First-principles data

According to r2SCAN, tetragonal Li$_{5}$V$_{2}$Fe$_{4}$C$_{2}$F$_{5}$ (P4/nmm, No. 129) has a computed band-gap energy of 0.00 eV. According to r2SCAN+U, orthorhombic FeGeO$_{3}$ (Pmma, No. 51) has a density of 4.85 g/cc and a ΔE vs. competing phases of 86 meV per atom. According to r2SCAN+rVV10, monoclinic KAgSe$_{2}$ (P2$_{1}$/c, No. 14) has a density of 4.51 g/cc and a cohesive energy of the solid of 2.91 eV atom⁻¹. At the r2SCAN+rVV10 level, Li2SrSiTe4 (I-42m, No. 121) shows a bulk modulus of 30 GPa. According to HSE06+D3, tetragonal Ag$_{2}$ZnSiTe$_{4}$ (I$\bar{4}$, No. 82) has a magnetization M of 0.00 Bohr magnetons per atom. According to r2SCAN, a (310) slab of orthorhombic Bi$_{2}$TiO$_{5}$ (Cmc2$_{1}$, No. 36) has an ionization potential (IP) of 7.01 eV. According to HSE06, orthorhombic RbB$_{2}$AsO$_{6}$ (Pna2$_{1}$, No. 33) has a computed band-gap energy of 6.47 eV. According to r2SCAN+U, NbMoO4 (P-421m) has a density of 5.83 g/cc and a ΔE vs. competing phases of -51 meV per atom.